Relaxed structures from a DFT study of Ni on In's site at the P core of the Lomer edge dislocation in InP (F-43m)

They can include metastable forms and reference structures, such as a clean host or a free molecule. Learned potentials proposed many of the starting structures, and made any amorphous part.

The defect in the dipole's cell (In279NiP280, charge +1, net moment 4 μB), relaxed in r2SCAN:
560
Lattice="20.6708 -20.9767 -2.0937 20.6722 20.9767 2.0832 0 0 16.707" pbc="T T T"
In 20.699 -18.758 -0.006
P 22.861 -17.253 -0.007
P 18.723 -17.211 -0.007
In 21.259 -12.77 -0.007
In 25.397 -12.795 -0.006
In 17.206 -12.662 -0.005
In 13.105 -12.5 -0.029
P 23.344 -11.258 -0.006
P 27.551 -11.335 -0.008
P 19.273 -11.203 -0.005
P 11.018 -11.11 -0.003
P 15.21 -11.138 -0.013
In 8.941 -6.95 0
In 13.101 -6.949 -0.002
In 17.191 -6.842 -0.003
In 21.205 -6.741 -0.005
In 25.364 -6.721 -0.007
In 29.584 -6.634 -0.008
In 33.8 -6.636 -0.01
P 11.021 -5.57 -0.001
P 6.941 -5.439 0
P 15.102 -5.439 -0.003
P 19.119 -5.23 -0.004
P 23.233 -5.221 -0.005
P 27.417 -5.161 -0.01
P 35.975 -5.171 -0.009
P 31.693 -5.049 -0.01
In 9.537 -1.362 -0.001
In 12.506 -1.362 -0.003
In 1.57 -0.762 -0.001
In 5.727 -0.832 -0.001
In 16.319 -0.832 -0.004
In 20.475 -0.761 -0.006
In 24.691 -0.723 -0.01
In 38.695 -0.731 -0.013
In 34.388 -0.633 -0.025
In 29.023 -0.548 -0.038
In 29.917 2.746 1.948
In 33.441 2.75 2.034
P 31.68 4.479 2.049
P 20.23 -20.204 2.082
In 23.122 -15.776 2.082
In 18.999 -15.747 2.082
P 25.284 -14.31 2.082
P 21.107 -14.247 2.082
P 17.108 -14.094 2.082
In 19.293 -9.758 2.084
In 23.366 -9.753 2.082
In 27.549 -9.781 2.081
In 31.693 -9.787 2.08
In 11.021 -9.719 2.087
In 15.216 -9.735 2.073
P 8.916 -8.351 2.084
P 13.125 -8.35 2.082
P 17.254 -8.266 2.082
P 21.307 -8.219 2.084
P 25.449 -8.245 2.081
P 29.62 -8.193 2.08
In 11.022 -4.207 2.104
In 7.039 -4.024 2.083
In 15.005 -4.023 2.08
In 18.903 -3.768 2.084
In 23.023 -3.733 2.082
In 36.119 -3.652 2.076
In 27.283 -3.626 2.066
In 31.685 -3.487 2.074
P 9.102 -2.618 2.135
P 12.941 -2.617 2.134
P 5.261 -2.268 2.086
P 16.784 -2.269 2.083
P 20.875 -2.217 2.083
P 25.046 -2.199 2.079
P 38.344 -2.204 2.076
P 29.38 -2.069 2.05
P 34.021 -2.108 2.07
In 8.527 2.035 2.094
In 13.519 2.034 2.092
In 4.215 2.197 2.091
In 17.83 2.197 2.088
In 22.016 2.219 2.084
In 37.271 2.249 2.073
In 26.115 2.255 2.075
P 11.022 3.237 2.089
P 6.472 3.616 2.082
P 15.572 3.616 2.081
P 19.853 3.723 2.083
P 23.987 3.768 2.082
P 27.815 4.077 2.066
P 35.559 4.061 2.069
In 8.944 8.034 2.085
In 13.101 8.033 2.084
In 17.319 8.179 2.085
In 21.459 8.203 2.083
In 25.511 8.305 2.08
In 29.585 8.504 2.075
P 11.022 9.623 2.085
P 15.165 9.64 2.084
P 19.372 9.715 2.085
P 23.444 9.77 2.084
P 27.483 9.86 2.084
In 25.522 14.137 2.085
In 17.358 14.246 2.085
In 21.514 14.232 2.085
P 23.595 15.749 2.084
P 19.485 15.753 2.084
P 30.567 1.406 4.117
P 32.798 1.385 4.147
In 20.702 -18.76 4.17
P 22.862 -17.253 4.171
P 18.727 -17.211 4.171
In 21.261 -12.77 4.171
In 25.398 -12.794 4.169
In 17.205 -12.663 4.17
In 13.125 -12.475 4.173
P 23.346 -11.257 4.17
P 27.551 -11.334 4.169
P 19.274 -11.205 4.171
P 11.019 -11.112 4.176
P 15.225 -11.118 4.172
In 8.929 -6.965 4.176
In 13.115 -6.965 4.175
In 17.184 -6.846 4.172
In 21.203 -6.74 4.171
In 25.366 -6.716 4.166
In 29.583 -6.632 4.167
In 33.802 -6.636 4.165
P 11.022 -5.611 4.175
P 6.945 -5.434 4.176
P 15.099 -5.434 4.173
P 19.113 -5.234 4.172
P 23.232 -5.219 4.171
P 27.42 -5.15 4.159
P 35.974 -5.167 4.165
P 31.693 -5.046 4.163
In 9.656 -1.176 4.175
In 12.387 -1.175 4.174
In 1.562 -0.76 4.176
In 5.714 -0.834 4.176
In 16.332 -0.835 4.173
In 20.484 -0.762 4.171
In 24.697 -0.728 4.168
In 38.694 -0.732 4.165
In 28.985 -0.63 4.16
In 34.402 -0.638 4.159
P 7.929 0.634 4.175
P 14.116 0.633 4.173
P 3.753 0.748 4.176
P 18.292 0.747 4.173
P 22.485 0.772 4.172
P 26.703 0.834 4.17
P 36.683 0.829 4.164
In 11.022 4.844 4.174
In 6.661 5.114 4.175
In 15.383 5.113 4.173
In 19.593 5.199 4.172
In 23.715 5.227 4.171
In 27.702 5.485 4.164
In 35.678 5.489 4.159
In 31.683 5.8 4.151
P 8.919 6.463 4.174
P 13.125 6.463 4.173
P 17.43 6.666 4.173
P 21.607 6.729 4.173
P 25.603 6.884 4.174
P 29.586 7.126 4.17
P 33.787 7.119 4.163
In 15.167 11.193 4.173
In 19.353 11.217 4.173
In 23.424 11.213 4.174
In 27.489 11.255 4.169
P 17.269 12.726 4.173
P 25.452 12.721 4.173
P 13.096 12.782 4.172
P 21.409 12.754 4.173
In 19.699 17.24 4.172
In 23.814 17.211 4.171
P 21.841 18.761 4.171
In 11.022 -4.207 6.245
P 9.103 -2.617 6.215
P 12.942 -2.618 6.214
In 33.457 2.749 6.248
P 20.238 -20.205 6.26
In 23.123 -15.775 6.259
In 19.001 -15.747 6.26
P 25.282 -14.305 6.258
P 21.108 -14.246 6.259
P 17.112 -14.092 6.259
In 19.294 -9.758 6.259
In 23.369 -9.751 6.258
In 27.549 -9.779 6.257
In 31.693 -9.786 6.256
In 11.021 -9.72 6.266
In 15.217 -9.734 6.271
P 8.916 -8.351 6.269
P 13.125 -8.351 6.267
P 17.255 -8.265 6.262
P 21.309 -8.219 6.259
P 25.452 -8.239 6.257
P 29.62 -8.191 6.256
In 7.04 -4.023 6.269
In 15.006 -4.023 6.267
In 18.903 -3.769 6.26
In 23.022 -3.732 6.26
In 36.12 -3.653 6.254
In 27.271 -3.646 6.256
In 31.691 -3.498 6.254
P 5.261 -2.268 6.266
P 16.784 -2.27 6.263
P 20.875 -2.218 6.26
P 25.046 -2.199 6.26
P 38.345 -2.204 6.254
P 29.371 -2.099 6.254
P 34.021 -2.107 6.253
In 8.527 2.034 6.256
In 13.52 2.034 6.255
In 4.216 2.197 6.261
In 17.831 2.196 6.258
In 22.015 2.216 6.261
In 26.11 2.247 6.262
In 37.277 2.248 6.253
In 29.915 2.748 6.253
P 11.023 3.236 6.259
P 6.473 3.616 6.267
P 15.572 3.615 6.266
P 19.853 3.723 6.262
P 23.988 3.765 6.262
P 27.812 4.07 6.268
P 35.568 4.064 6.253
P 31.687 4.467 6.254
In 8.944 8.034 6.263
In 13.1 8.033 6.262
In 17.318 8.179 6.26
In 21.457 8.202 6.262
In 25.511 8.308 6.266
In 29.582 8.505 6.261
P 11.022 9.623 6.262
P 15.164 9.64 6.261
P 19.372 9.714 6.261
P 23.443 9.769 6.263
P 27.483 9.863 6.261
In 25.526 14.14 6.261
In 17.358 14.248 6.26
In 21.516 14.231 6.262
P 19.487 15.753 6.26
P 23.597 15.75 6.26
In 20.703 -18.759 8.348
P 22.864 -17.253 8.347
P 18.728 -17.21 8.348
In 21.26 -12.77 8.348
In 25.398 -12.794 8.348
In 17.207 -12.662 8.348
P 23.346 -11.257 8.346
P 27.551 -11.334 8.345
P 19.274 -11.202 8.348
In 17.192 -6.841 8.348
In 21.206 -6.74 8.348
In 25.366 -6.718 8.348
In 29.584 -6.633 8.345
In 33.802 -6.637 8.344
P 19.12 -5.229 8.349
P 23.235 -5.219 8.349
P 35.975 -5.169 8.341
P 31.694 -5.048 8.345
In 20.477 -0.764 8.35
In 38.699 -0.733 8.344
In 34.407 -0.641 8.348
P 18.279 0.75 8.35
P 22.479 0.77 8.35
P 36.688 0.828 8.343
P 32.802 1.383 8.349
In 35.683 5.492 8.346
P 17.435 6.669 8.35
P 33.787 7.118 8.348
In 15.168 11.193 8.349
In 19.353 11.217 8.35
P 17.27 12.726 8.348
P 25.452 12.721 8.348
P 13.096 12.783 8.348
In 19.699 17.24 8.348
In 23.815 17.212 8.349
P 21.842 18.761 8.348
In 13.107 -12.498 8.372
P 11.018 -11.112 8.355
P 15.212 -11.137 8.357
In 8.941 -6.949 8.352
In 13.102 -6.949 8.35
P 11.021 -5.57 8.351
P 6.941 -5.438 8.352
P 15.103 -5.439 8.35
P 27.42 -5.153 8.352
In 9.538 -1.363 8.352
In 12.507 -1.362 8.351
In 1.571 -0.763 8.353
In 5.728 -0.832 8.352
In 16.32 -0.833 8.35
In 24.695 -0.728 8.352
In 28.985 -0.633 8.35
P 7.998 0.616 8.352
P 14.049 0.614 8.35
P 3.768 0.751 8.353
P 26.703 0.833 8.354
P 30.571 1.402 8.385
In 11.023 4.838 8.351
In 6.66 5.122 8.352
In 15.387 5.121 8.35
In 19.595 5.199 8.351
In 23.718 5.226 8.354
In 27.707 5.48 8.377
In 31.684 5.796 8.358
P 8.921 6.463 8.351
P 13.124 6.462 8.35
P 21.61 6.728 8.35
P 25.608 6.88 8.356
P 29.589 7.124 8.351
In 23.426 11.21 8.354
In 27.489 11.254 8.353
P 21.411 12.752 8.35
P 20.233 -20.205 10.436
In 23.122 -15.776 10.436
In 18.997 -15.747 10.438
P 25.284 -14.31 10.435
P 21.106 -14.247 10.436
P 17.111 -14.088 10.437
In 19.295 -9.757 10.437
In 23.367 -9.753 10.435
In 27.549 -9.781 10.434
In 31.693 -9.787 10.433
In 11.02 -9.715 10.441
In 15.222 -9.724 10.433
P 8.915 -8.347 10.437
P 13.126 -8.348 10.435
P 17.26 -8.259 10.437
P 21.309 -8.218 10.436
P 25.45 -8.244 10.434
P 29.62 -8.193 10.433
In 7.04 -4.023 10.435
In 15.006 -4.023 10.433
In 18.905 -3.766 10.437
In 23.025 -3.731 10.438
In 36.123 -3.656 10.431
In 27.281 -3.632 10.445
In 31.688 -3.492 10.434
P 5.261 -2.268 10.439
P 16.785 -2.269 10.437
P 20.877 -2.216 10.439
P 25.048 -2.198 10.442
P 38.346 -2.204 10.432
P 34.026 -2.114 10.433
In 8.528 2.034 10.447
In 13.521 2.034 10.446
In 4.217 2.197 10.444
In 17.833 2.196 10.441
In 22.021 2.218 10.44
In 37.278 2.249 10.434
P 11.023 3.236 10.443
P 6.474 3.616 10.436
P 15.574 3.615 10.434
P 19.856 3.722 10.438
P 23.993 3.766 10.442
P 35.57 4.065 10.435
In 8.944 8.034 10.439
In 13.102 8.033 10.438
In 17.321 8.179 10.44
In 21.461 8.202 10.44
In 29.584 8.5 10.446
P 11.023 9.623 10.438
P 15.166 9.64 10.438
P 19.374 9.714 10.439
P 23.451 9.764 10.442
P 27.484 9.858 10.439
In 25.523 14.138 10.436
In 17.358 14.247 10.436
In 21.514 14.233 10.437
P 19.485 15.754 10.436
P 23.595 15.75 10.436
In 11.022 -4.207 10.457
P 9.102 -2.617 10.488
P 12.942 -2.618 10.487
P 29.38 -2.081 10.452
In 26.123 2.252 10.453
In 33.456 2.753 10.453
P 27.828 4.069 10.476
P 31.687 4.472 10.458
In 25.519 8.295 10.454
In 29.93 2.733 10.56
In 20.69 -18.757 12.524
P 22.856 -17.254 12.525
P 18.71 -17.212 12.525
In 21.261 -12.771 12.524
In 25.398 -12.795 12.522
In 17.207 -12.659 12.525
In 13.127 -12.47 12.527
P 23.346 -11.258 12.523
P 27.552 -11.335 12.522
P 19.276 -11.202 12.525
P 11.02 -11.107 12.529
P 15.227 -11.115 12.526
In 8.928 -6.963 12.529
In 13.114 -6.963 12.528
In 17.187 -6.839 12.526
In 21.203 -6.74 12.525
In 25.363 -6.721 12.523
In 29.584 -6.634 12.521
In 33.801 -6.637 12.521
P 11.021 -5.609 12.528
P 6.944 -5.432 12.53
P 15.099 -5.433 12.527
P 19.117 -5.23 12.526
P 23.232 -5.221 12.525
P 27.417 -5.16 12.525
P 35.976 -5.171 12.519
P 31.694 -5.05 12.52
In 9.657 -1.177 12.529
In 12.388 -1.176 12.528
In 1.565 -0.761 12.531
In 5.715 -0.835 12.53
In 16.334 -0.834 12.528
In 20.487 -0.759 12.529
In 24.705 -0.72 12.533
In 38.699 -0.731 12.522
In 29.033 -0.566 12.542
In 34.409 -0.643 12.527
P 7.93 0.634 12.529
P 14.117 0.633 12.527
P 3.755 0.748 12.53
P 18.294 0.747 12.526
P 22.49 0.771 12.526
P 26.709 0.83 12.533
P 36.689 0.825 12.519
P 32.802 1.358 12.528
In 11.024 4.844 12.528
In 6.662 5.114 12.529
In 15.387 5.112 12.527
In 19.601 5.198 12.529
In 23.727 5.228 12.536
In 35.682 5.497 12.524
P 8.919 6.463 12.527
P 13.127 6.462 12.527
P 17.435 6.664 12.527
P 21.615 6.727 12.527
P 25.627 6.868 12.543
P 29.588 7.121 12.53
P 33.759 7.089 12.545
In 15.168 11.193 12.526
In 19.353 11.218 12.526
In 23.422 11.217 12.526
In 27.488 11.257 12.523
P 17.269 12.726 12.525
P 25.451 12.723 12.525
P 13.096 12.782 12.526
P 21.408 12.756 12.525
In 19.7 17.239 12.525
In 23.815 17.211 12.524
P 21.842 18.761 12.525
In 27.725 5.448 12.615
In 31.659 5.747 12.606
P 30.583 1.482 12.745
P 20.236 -20.206 14.613
In 23.12 -15.776 14.612
In 18.994 -15.747 14.611
P 25.28 -14.306 14.612
P 21.104 -14.247 14.612
P 17.108 -14.088 14.613
In 19.294 -9.757 14.613
In 23.367 -9.754 14.612
In 27.549 -9.781 14.611
In 31.693 -9.787 14.61
In 11.019 -9.715 14.616
In 15.222 -9.724 14.618
P 8.914 -8.348 14.622
P 13.126 -8.348 14.62
P 17.26 -8.259 14.615
P 21.309 -8.219 14.613
P 25.449 -8.245 14.612
P 29.62 -8.193 14.61
In 11.022 -4.207 14.6
In 7.04 -4.024 14.624
In 15.005 -4.023 14.621
In 18.903 -3.767 14.615
In 23.022 -3.734 14.613
In 36.121 -3.659 14.609
In 27.279 -3.637 14.612
In 31.675 -3.492 14.608
P 9.102 -2.617 14.569
P 12.941 -2.618 14.569
P 5.261 -2.268 14.62
P 16.784 -2.269 14.617
P 20.875 -2.218 14.615
P 25.045 -2.204 14.615
P 38.345 -2.207 14.608
P 29.368 -2.094 14.611
P 34.021 -2.124 14.606
In 8.527 2.035 14.61
In 13.526 2.035 14.608
In 4.212 2.198 14.615
In 17.848 2.199 14.611
In 22.062 2.225 14.614
In 26.236 2.3 14.621
In 37.247 2.256 14.608
Ni 29.899 2.683 14.564
In 33.411 2.769 14.6
P 11.025 3.236 14.612
P 6.471 3.616 14.621
P 15.582 3.614 14.619
P 19.879 3.72 14.615
P 24.048 3.766 14.616
P 35.535 4.073 14.609
P 31.454 4.274 14.601
In 8.944 8.034 14.616
In 13.101 8.033 14.615
In 17.319 8.179 14.614
In 21.457 8.203 14.614
In 25.505 8.314 14.614
In 29.58 8.51 14.613
P 11.023 9.623 14.615
P 15.165 9.64 14.614
P 19.371 9.715 14.614
P 23.438 9.775 14.614
P 27.48 9.868 14.613
In 25.526 14.14 14.614
In 17.359 14.246 14.614
In 21.515 14.233 14.614
P 19.486 15.753 14.614
P 23.597 15.751 14.614
P 28.077 3.984 14.65
P 30.534 1.529 16.446
In 31.649 5.742 16.602
P 7.997 0.616 16.705
P 14.048 0.615 16.704
P 3.767 0.751 16.706
P 18.278 0.75 16.704
P 22.477 0.771 16.704
P 26.692 0.827 16.704
P 36.681 0.824 16.695
P 32.762 1.363 16.664
In 11.023 4.838 16.704
In 6.658 5.122 16.705
In 15.388 5.121 16.702
In 19.599 5.199 16.7
In 23.723 5.229 16.695
In 27.704 5.473 16.651
In 35.679 5.499 16.692
P 8.92 6.462 16.704
P 13.125 6.461 16.703
P 17.436 6.668 16.702
P 21.612 6.728 16.702
P 25.609 6.883 16.697
P 29.585 7.126 16.699
P 33.751 7.086 16.671
In 15.167 11.193 16.703
In 19.352 11.217 16.703
In 23.422 11.216 16.703
In 27.487 11.257 16.704
P 17.269 12.726 16.703
P 25.45 12.723 16.702
P 13.096 12.782 16.703
P 21.407 12.756 16.703
In 19.7 17.239 16.703
In 23.815 17.211 16.703
P 21.842 18.761 16.702
